Computed values

Formula, Theory, Remark, Result
rock-salt MgO(100) with a rocksaline MgMoN2(10-12) overlayer, r2SCAN+rVV10 with HSE06 band edges, -, VBM of MgMoN2 relative to MgO 3.42 eV; CBM of MgMoN2 relative to MgO -1.99 eV
"a-SiO2/(B,Lu)O_x/a-HfO2 (B:Lu = 75:25 in the interlayer)", r2SCAN meta-GGA, a learned potential made the glass, ΔV_th -0.133 V; Δt (thickness added to the stack) 2.23 angstrom; formation energy E_f per cation (crystalline oxide reference) 0.107 eV
P4/mmm FePt(101) on Fd-3m HfMo2(111), r2SCAN+rVV10, -, W_sep 4.80 J/m^2; shortest film–substrate distance 2.45 angstrom; contact potential difference V_CPD 1.11 eV
vertical CaI2/ZrSe2 heterostructure of monolayers, r2SCAN+rVV10 with HSE06 band edges, -, CBM of CaI2 relative to ZrSe2 2.45 eV
trigonal SiO2(01-11) with a trigonal BaMg2Sb2(0001) overlayer, r2SCAN+rVV10 with HSE06 band edges, -, VBM of BaMg2Sb2 relative to SiO2 4.64 eV; CBM of BaMg2Sb2 relative to SiO2 -2.05 eV
cubic HfRu(100)/hexagonal WS2(0001) interface, r2SCAN+rVV10, this method failed a lab check: work of separation, W_sep 1.85 J/m^2
R-3c Al2O3(01-12) on I-42d CuGaSe2(101), r2SCAN+rVV10, -, W_sep 0.445 J/m^2; shortest film–substrate distance 1.92 angstrom; interface dipole barrier -0.529 eV
"cubic TbHg(111)/fcc Cu(111) interface, coincidence cell 2", r2SCAN+rVV10, -, W_sep 2.63 J/m^2; shortest film–substrate distance 2.63 angstrom; contact potential difference V_CPD -0.809 eV
tetragonal Ni3P(101)/orthorhombic ScAlO3(110) interface, r2SCAN+rVV10, this method failed a lab check: work of separation, W_sep 1.16 J/m^2
tetragonal TaP(101)/perovskite YScO3(001) interface, r2SCAN+rVV10, this method failed a lab check: work of separation, W_sep 2.44 J/m^2
L12 ThRh3(100)/orthorhombic BaPd(010) interface, r2SCAN+rVV10, -, W_sep 2.23 J/m^2; shortest film–substrate distance 2.71 angstrom; contact potential difference V_CPD 2.71 eV
monoclinic Ga2O3(100) with a tetragonal AgAlSe2(101) overlayer, r2SCAN+rVV10 with HSE06 band edges, -, VBM of AgAlSe2 relative to Ga2O3 2.95 eV; CBM of AgAlSe2 relative to Ga2O3 1.10 eV
cubic TiRu(110)/tetragonal AlInAs2(100) [zincblende (110)] interface, r2SCAN+rVV10, -, shortest film–substrate distance 2.44 angstrom; interface dipole barrier 0.472 eV
Al0.1875Ga0.8125Sb/InAs0.8125Sb0.1875 on InAs(001), HSE06 with spin–orbit coupling, -, CBM of InAs0.8125Sb0.1875 relative to Al0.1875Ga0.8125Sb -0.994 eV; VBM of Al0.1875Ga0.8125Sb relative to InAs0.8125Sb0.1875 0.295 eV; calculated band gap E_g of Al0.1875Ga0.8125Sb 0.810 eV; calculated band gap E_g of InAs0.8125Sb0.1875 0.112 eV
orthorhombic Sr2Ta2O7(010) with a cubic CdS(110) overlayer, r2SCAN+rVV10 with HSE06 band edges, -, VBM of CdS relative to Sr2Ta2O7 2.07 eV; CBM of CdS relative to Sr2Ta2O7 -0.174 eV
fcc Pd(100)/chalcopyrite MgGeAs2(110) Schottky contact, r2SCAN+rVV10 with HSE06 band edges, this method failed a lab check: a barrier's change between two metals on one substrate, φ_Bn 0.686 eV; φ_Bp 0.827 eV
P63mc InN(10-10) on Pnnm InS(101), r2SCAN+rVV10, -, W_sep 1.38 J/m^2; shortest film–substrate distance 2.18 angstrom; interface dipole barrier -0.995 eV
tetragonal ZnGeP2(100)/orthorhombic Ta3N5(110) interface, r2SCAN+rVV10, -, W_sep 1.06 J/m^2; shortest film–substrate distance 1.85 angstrom; interface dipole barrier 0.209 eV
"C2/m HgCdO2(100) on Pm-3m Ca3PN(100), fit 3", r2SCAN+rVV10, -, W_sep 1.79 J/m^2; shortest film–substrate distance 1.68 angstrom; interface dipole barrier 1.32 eV
"junction between β-Al0.75In0.25GaO3 and β-AlIn0.5Ga0.5O3, coherently strained to (010)-oriented β-AlIn0.5Ga0.5O3", a dielectric-dependent hybrid with spin–orbit coupling, -, CBM of β-AlIn0.5Ga0.5O3 relative to β-Al0.75In0.25GaO3 -0.440 eV; calculated band gap E_g of β-Al0.75In0.25GaO3 5.47 eV; calculated band gap E_g of β-AlIn0.5Ga0.5O3 5.14 eV
bcc Na(100)/rock-salt KH(100) Schottky contact, r2SCAN+rVV10 with HSE06 band edges, this method failed a lab check: a barrier's change between two metals on one substrate, φ_Bn 1.02 eV; φ_Bp 3.48 eV
"trigonal Sc2C(0001)/monoclinic Y2SiO5(20-1) Schottky contact, coincidence cell 2", r2SCAN+rVV10 with HSE06 band edges, this method failed a lab check: a barrier's change between two metals on one substrate, φ_Bn 1.45 eV; φ_Bp 5.11 eV
bcc Na(110)/rhombohedral Ag3AsSe3(11-20) interface, r2SCAN+rVV10, this method failed a lab check: work of separation, W_sep 0.952 J/m^2
InGaAs2(110) with a Tm overlayer, r2SCAN with HSE06 band edges, this method failed a lab check: a barrier's change between two contacts on one III–V crystal; this method failed a lab check: a barrier's change between two nitrides or other such compounds on Si or Ge; 4f levels left out, φ_Bn -0.315 eV; φ_Bp 0.834 eV